## MoO2Cl2 adsorbed on Ge(100)-(2×1), with one H on each dimer atom, coverage 0.78 per nm², intact
r²SCAN+rVV10 results
remark: not checked against measurements; at best metastable, as a reacted form is lower in r2SCAN+rVV10
adsorption energy (negative if bound): -0.48 eV

## N_O substitution in the TaN(001)/amorphous HfO2/TaN(001) sandwich, within the amorphous HfO2 layer, d = 8.2 Å from the electrode's outermost plane, interface 1, 3 Hf neighbours, 8.0×10¹³ cm^-2
r²SCAN results
remark: one site in one model
defect-to-electrode electron transfer (Bader charge analysis): -0.07
Q_Bader(N): -1.64 e
N–Hf bond length, the shortest bond of the N atom: 1.97 Å

## monoclinic ZrO2, oxygen self-interstitial (O_i), charge 0, on the O site with 3 Zr at 2.05 to 2.16 Å, atom: O with 1 O at 1.48 Å and 3 Zr at 2.20 to 2.39 Å, part of the defect
PBEsol ΔSCF on r²SCAN geometries results
remark: such values missed their lab check
O 1s core-level shift with respect to the site-averaged pristine bulk value: 2.25 eV

## F_O in amorphous Ga-Zn oxide (Ga:Zn = 1:1), O site originally coordinated by Ga (1.79 Å) and two Zn (1.90 and 1.95 Å)
r²SCAN results
remark: a learned potential made the glass; not checked against measurements; one site in one model
V_O filling energy per ½F2 (charge 0 vacant, +1 occupied, ε_F at the CBM, negative if energy is released): -4.21 eV
V_O filling energy per ½F2 (charge +2 vacant, +1 occupied, ε_F at the CBM, negative if energy is released): -5.42 eV

## isolated system of one neutral oxygen atom and one neutral mercury atom, lowest-lying state found, measured from the free-atom dissociation limit
scalar-relativistic PBE0 results
remark: not checked against measurements
E_int at R = 0.2 Å: 10007.4 eV
E_int at R = 0.25 Å: 6205.6 eV
E_int at R = 0.3 Å: 4012.8 eV
E_int at R = 0.35 Å: 2693.1 eV
E_int at R = 0.4 Å: 1879.7 eV
E_int at R = 0.45 Å: 1351.5 eV

## one Mo atom on free-standing monolayer graphene with a single C vacancy at 4% biaxial stretching, as adsorbed, periodic sheet model with 71 atoms
r²SCAN+rVV10 results
work function on the side with the atom: 4.06 eV

## clean Mo(110) surface, MoCl5 adsorbed on a full inhibitor layer of HCOOH (bound by HCOOH → CHO2* + ½ H2; 7.2 per nm²), less one molecule per cell,, surface cell area 1.54 nm²
rev-vdW-DF2//r²SCAN+rVV10 results
remark: not checked against measurements
molecular adsorption energy, E(surface + molecule) − E(surface) − E(molecule): -2.10 eV

## surface reaction CH3N_ads → CH2N_ads + H_ads on single-crystal Ru(0001)
harmonic transition-state theory on rev-vdW-DF2 results
remark: this method missed its lab check on barriers
log10 k_fwd (s⁻¹) at 200 °C: 6.7
log10 k_fwd (s⁻¹) at 300 °C: 7.7
log10 k_fwd (s⁻¹) at 400 °C: 8.5
log10 of the backward rate constant in site⁻¹ s⁻¹ at 300 °C and unit coverages: 6.7

## gas-phase DEA reaction AsH2(NCO) + e⁻ → AsH(NCO) + H⁻
ωB97M-V//ωB97X-D3(BJ) results
remark: not checked against measurements
thermochemical reaction threshold ΔE(0 K): 2.14 eV

## 3C-SiC, substitutional hydrogen on the carbon site (H_C), relaxed off-site H, interstitial–vacancy-like configuration, defect charge +1, excluding scattering by free electrons and holes
PBEsol (partly with r²SCAN force constants) + T-matrix and Boltzmann transport results
remark: the same calculation in r2SCAN missed its lab check on dopants that give free carriers; the defect's scattering is probably a little low; may not be converged in the phonon mesh; from a small supercell, whose images affect the defect strongly
threshold defect concentration (10% decrease in lattice thermal conductivity κ_lat, 300 K): 2.2e+18 cm⁻³
threshold defect concentration (50% decrease in lattice thermal conductivity κ_lat, 300 K): 3.9e+19 cm⁻³

## gas-phase reaction WF6(PMe3) → WF6 + PMe3
ωB97M-V//PBE0-D3(BJ) results
remark: this method missed its lab check
BDE_298: 60.7 kJ/mol
G(products) − G(reactants) at 298 K and 1 bar: 16 kJ/mol
G(products) − G(reactants) at 500 K and 1 bar: -16 kJ/mol
G(products) − G(reactants) at 700 K and 1 bar: -47 kJ/mol

## lone N ad-atom on Al(111)
PBEsol results
remark: not checked against measurements
E_b of the adatom relative to the free atom (negative = bound): -6.838 eV

## amorphous SiO2 with 1.4 free OH per nm², etch step (*O)3SiF + HF(g) → (*O)2SiF2 + *OH (HF breaking the Si-O back bond, with a neighbouring group of the surface as the proton's relay), at the Si that starts bonded to F at 1.58, O at 1.62, O at 1.64 and O at 1.66 Å, whose 1.62 Å bond breaks, 1.45 nm² cell
HSE06-D3(BJ)//r²SCAN+rVV10 results
remark: one patch of a glass that a learned potential made; one site of one small amorphous model; the surface is metastable, as it has a lower form
calculated HOMO–LUMO gap of the thin slab before the step, including surface states: 6.88 eV
pre-reaction highest occupied energy level of the slab with respect to vacuum: -8.99 eV
slab conduction band minimum (CBM) including surface states, relative to vacuum, before reaction: -2.11 eV
calculated thin-slab band gap including surface states with the products adsorbed: 6.83 eV

## gas-phase dissociation V(O)Me2⁻ → VMe2⁻ + O
ωB97M-V//ωB97X-D3(BJ) results
remark: not checked against measurements; unsure, as CCSD(T) disagrees
reaction energy for dissociation at 0 K: 7.32 eV

## gaseous SiCl3(Me-amd)⁺, doublet, cation of: trichloro(N,N'-dimethylacetamidinato)silane
ωB97X-D3(BJ) results
maximum Hirshfeld spin population on a single Cl atom: 0.01
Hirshfeld spin population on the N,N'-dimethylacetamidinato ligand: 0.96

## amorphous InGaZnO4 surface with OH at an areal density of 6.9 nm⁻², C atom (bonded to 3 H and N; C-N 1.46 Å) of intact adsorbed ZrCp(NMe2)3, adsorbed at an areal density of 0.86/nm²
HSE06 ΔSCF on r²SCAN+rVV10 geometries results
remark: its lab check passed, but had no case like this; one small patch, and a learned potential made the glass; the surface is metastable, as it has a lower form; at best metastable, as a reacted form is lower
C 1s core-electron binding energy (CEBE) from the adsorbate-free substrate's vacuum level on a scale anchored to one measured line: 289.61 eV